Simulation summary

1. a-InGaZnO4 (cooling rate 3 K/ps), In atom (bonded to 5 O; 3.48 Å from the defect) at interstitial H (charge -1; as H on metal; nearest metals Ga at 1.7 Å, Zn at 1.9 Å, Ga at 2.4 Å, Ga at 2.6 Å and Ga at 3.2 Å): HSE06 on r2SCAN geometries (remark: such values missed their lab check, which had only other elements; a learned potential made the glass; usually not the lowest form at this charge) nuclear quadrupole interaction constant C_Q(¹¹⁵In) 180 MHz
2. low quartz (silica), O–Ge complex (O_{i}–Ge_{Si}), charge -1, spin 1/2, about C1 symmetry, nucleus: O with 2 Si at 1.60 to 1.61 Å, 2.76 Å from the atom with the most spin: PBEsol on HSE06 geometries isotropic hyperfine interaction with the oxygen-17 nucleus -5.87 MHz, oxygen-17 anisotropic hyperfine constant b, defined by A∥ = a + 2b -1.93 MHz, ¹⁷O NQCC -5.38 MHz, Voronoi atomic spin population ρ 0.012 electrons